DFT results

At the r2SCAN with HSE06 band edges level, a Mn-for-Ti substitution (Mn_Ti) in anatase (TiO2) (remark: a further charge may be stable; this method missed its lab check) shows a highest stable defect charge state of 3 e and a minimum stable charge q_min of -1 e.
At the hybrid DFT (HSE06) level, an interstitial O atom (O_i) in 1T-HfS2 (P-3m1) (remark: a further charge may be stable; a lower state may be missing; this method missed its lab check) shows a highest stable defect charge state of 0.00 e and a minimum stable charge q_min of -2 e.
According to hybrid DFT (HSE06), an In-for-Cd substitution (In_Cd) in wurtzite CdSe (P6_3mc) (remark: this method missed its lab check) has a highest stable defect charge state of 1 e and a minimum stable charge q_min of 0.00 e.
At the hybrid DFT (HSE06) level, Si on O's site in monoclinic ZrO2 (P21/c) (on the 4e site with 3 Zr + 1 O neighbours at a mean 2.21 Å) shows a highest stable defect charge state of 6 e.